DFT results

the reaction Ru(Me-amd)2(CO)2* + O* → Ru(Me-amd)2(CO)* + CO2* on Ru(10-11) (Me-amd: N,N'-dimethylacetamidinate) was studied in optB88-vdW//rev-vdW-DF2 (remark: the same calculation in rev-vdW-DF2 missed its lab check; only an estimate, as no saddle converged), where its activation energy relative to the separately adsorbed reactants equals 1.61 eV. Within transition-state theory on r²SCAN+rVV10, the reaction O-H* + Ru(C6H6)(chd) → O-Ru(C6H6)(chd·H)* (Ru(C6H6)(chd) = (benzene)(1,3-cyclohexadiene)ruthenium) on Cu2O(100) slab with 5.6 bridge-bonded OH per nm² (native Cu oxide model) (1.43 nm² cell, gas at 10 Pa) (remark: this method missed its lab check on sticking probabilities; a lower path may exist; the product can fall back, so it assumes a further step that takes 1 s; with estimated vibrations) is found to have a log10(net TOF / s⁻¹) at 150 °C, without competing reactions of -9.2, a log10(net TOF / s⁻¹) at 250 °C, without competing reactions of -10.1, a log10(net TOF / s⁻¹) at 350 °C, without competing reactions of -10.6 and a log10(net TOF / s⁻¹) at 450 °C, without competing reactions of -10.9. gaseous NbF2 (name: niobium difluoride) was studied in binary-encounter-Bethe (BEB) theory on Hartree-Fock orbitals with an ωB97M-V threshold (remark: not checked against measurements; Hartree-Fock's electronic state may differ from DFT's), where its 70 eV total electron ionisation (EI) cross-section equals 6.17 Å², its 100 eV total electron ionisation (EI) cross-section equals 6.33 Å², its 200 eV total electron ionisation (EI) cross-section equals 5.50 Å², its 500 eV total electron ionisation (EI) cross-section equals 3.51 Å² and its 1000 eV total electron ionisation (EI) cross-section equals 2.20 Å². The reaction Si-OH + HCl → Si-Cl + H2O of one molecule with one Si-OH bond in SiO2 glass with six Si atoms per OH group (represented by Si36O75H6) (at one 1.62 Å bond picked for a low transition state, with the attacked Si bonded to 4 O, and the leaving O to 1 H and 1 Si at an angle of 118° to the bond) was studied in r²SCAN+rVV10 (remark: barely checked against measurements; the glass is a bond-switching model; probably about 0.2 eV too low, to judge by coupled cluster on molecules; a higher saddle may lie on the way), where its transition-state energy relative to the gas-phase molecule and pristine glass equals 0.62 eV and its activation energy relative to the molecule's lowest-energy state next to the bond equals 1.15 eV. Within HSE06-D3(BJ)//r²SCAN+rVV10, the etch step *TiF2 + HF(g) → *TiF2-F + H (on 1 O) (HF splitting its H-F bond) on TiO2(110) (rutile, fluorinated, terminal F: 5.2 nm⁻², bridging F: 5.2 nm⁻²) (at a site where one Ti atom starts bonded to O at 1.86, O at 1.90, O at 1.90, O at 2.02, F at 1.97, F at 1.97 Å, 1.15 nm² cell) (remark: not checked against measurements; other bonds change too; sensitive to the slab's thickness; the surface is metastable, as it has a lower form) is found to have an E(lowest product found) − E(separated reactants) for the same dissociation (product bonding may differ from the equation) of -0.82 eV. The reaction CH3O3S* → CH3O2S* + O* at a full inhibitor layer of methanesulfonic acid (bound by MeSO3H → CH3SO3* + ½ H2; 6.1 per nm²) on clean W(110) surface (1.48 nm² cell) was studied in optB88-vdW//r²SCAN+rVV10 (remark: r2SCAN+rVV10 missed its lab check on layers' densities and losses), where its activation energy (E_act) equals 1.14 eV. Within PW6B95-D3(BJ)//ωB97X-D3(BJ), the gas-phase ligand-exchange reaction TiBr4 + SiH3N(CH3)2 → Ti(N(CH3)2)Br3 + SiH3Br (remark: not checked against measurements) is found to have a 298 K reaction enthalpy of -8.6 kJ/mol. Within RPBE//rev-vdW-DF2, the elementary step H2* → 2H* on Mo(321) with a C precoverage of 7.2 × 10¹⁴ atoms/cm² (1.11 nm² cell) (remark: the surface itself rearranges) is found to have a reaction barrier measured from the adsorbed reactant of 0.07 eV, an activation energy of the reverse reaction from the separately adsorbed products of 0.82 eV and a transition-state energy relative to the gas-phase reactant of -0.18 eV. Within PBEsol on r²SCAN+rVV10 geometries, a free-standing (010) slab of monoclinic (P21/c) HfO2 with 6 cation layers (with 1 × (O replaced by 2 Cl) on each face per 26 Å² cell) (remark: not checked against measurements) is found to have a surface formation energy (mean of both faces, relative to the crystal and free HCl and H2O at 0 K) of 1.2 J/m^2, a relative energy (references: monoclinic P21/c bulk, free HCl and free H2O, 0 K) of 320.0 meV per cation, an E_sub per substitution of 2 Cl for one O on the pristine slab, using HCl and producing H2O (negative when energetically favoured) of -0.511 eV and a magnitude of the vacuum-level step across the film of 0.01 eV. Within r²SCAN with spin–orbit coupling + Boltzmann transport with a constant mean free path, RbAu4In2 (I4/mcm) (r2SCAN structure) (remark: the same calculation in r2SCAN missed its lab check; the mean Hall coefficient's sign depends on the scattering that is assumed; so anisotropic that a polycrystal's value can lie far from the mean) is found to have an ordinary Hall coefficient R_0 at 295 K in a weak field parallel to a (negative for electron-like carriers) of -6.18 ×10⁻¹⁰ m³/C, an initial slope dρ_H/dB of the ordinary Hall resistivity at 295 K for B ∥ c (negative if electron-like) of -5.66 ×10⁻¹⁰ m³/C and an ordinary R_H at 295 K (low-field limit, directional average, negative if electron-like) of -6.01 ×10⁻¹⁰ m³/C. An In atom (bonded to 6 O; 2.37 Å from the defect) at an O vacancy (charge +2; the missing O was bonded to 3 In and 1 Zn; nearest metals In at 1.8 Å, Zn at 2.2 Å, In at 2.4 Å, In at 2.6 Å and Zn at 3.3 Å) in a-InGaZnO4 obtained at a quenching rate of 270 K ps⁻¹ was studied in LAK on r²SCAN geometries (remark: such values missed their lab check, which had only other elements; a learned potential made the glass; includes a lasting rearrangement of the glass), where its indium-115 quadrupolar coupling C_Q equals 305 MHz. Within PBE0-D3(BJ)//ωB97X-D3(BJ), the gas-phase dissociation Pt(MeCp)Me2 → PtMe2 + MeCp (remark: not checked against measurements) is found to have a D_0 of 2.28 eV.